DFT results

EV93 gives an isolated sheet of zirconium tin sulfide (ZrSn<sub>4</sub>S<sub>10</sub>) in No. 12 (2 layers) a computed smallest direct gap of 1.667 eV.